DFT results

| Formula | Space group | Method | Result |
|---|---|---|---|
| GaAu6La2 | P-3m1 | r2SCAN | mean Bader atomic volume of lanthanum 20.8 Å^3; mean Bader atomic volume of gold 23.3 Å^3; mean Bader atomic volume of gallium 13.9 Å^3 |
| GaInPd2Mg2 | Pmc2_1 | r2SCAN | CIE 1976 lightness 82; a* 2; CIELAB b* 3; C* (CIELAB color) 3 |
| Ni2FeRhO6 | R3 | HSE06 | calculated smallest valence-to-conduction band separation at the same k-point 0.16 eV |
| Ca4ScHf3As8 | R-3m | r2SCAN | interband part of Im ε(ω) at a photon energy of 0.5 eV 14; interband part of Im ε(ω) at a photon energy of 0.75 eV 8.1; interband part of Im ε(ω) at a photon energy of 1 eV 5.5; interband part of Im ε(ω) at a photon energy of 1.25 eV 13; interband part of Im ε(ω) at a photon energy of 1.5 eV 14; interband part of Im ε(ω) at a photon energy of 2 eV 14 |
| CrMnYO5 | P2_1/c | r2SCAN+U | volume magnetization μ_0M 0.80 T |
| Sn2AlNaF8 | P-1 | r2SCAN | V/N 15.2 Å³/atom |
| Cu2ZnF8 | P21/c | r2SCAN + SOC | valence-band spin splitting 0.00 meV; valence-band spin-splitting constant 0.00 eV Å; CB spin splitting 0.00 meV; SOC-induced spin-splitting parameter α (conduction band) 0.00 eV Å |
| RuNi3La4Si4 | P-4m2 | r2SCAN | magnetic moment per atom 0.04 μ_B/atom |
| GaNiZnO4 | C2/c | r2SCAN+U | mean Bader atomic volume of zinc 10.5 Å^3; mean Bader atomic volume of nickel 7.5 Å^3; mean Bader atomic volume of gallium 6.9 Å^3; mean Bader atomic volume of oxygen 11.4 Å^3 |
| Sn6Fe6La | P6/mmm | r2SCAN | occupation n_5d per La atom 2.8; La 5d-band center vs. E_F (occupied states) -2.98 eV; occupation n_4f per La atom 0.2; La 4f-band center vs. E_F (occupied states) -2.09 eV; occupation n_3d per Fe atom 6.7; Fe 3d-band center vs. E_F (occupied states) -2.89 eV |
| Ta2FeCa2O8 | C2/c | r2SCAN+U | N_V (300 K) 8.6e+20 cm⁻³; VB1–VB2 splitting in the spin channel of the VBM 0.00 eV; ΔE to VB top of opposite spin 1.04 eV |
| ZnNiMg | I4mm | r2SCAN | Ni 3d contribution to N(E_F) in states per eV per Ni atom 0.66; Zn 3d contribution to N(E_F) in states per eV per Zn atom 0.007 |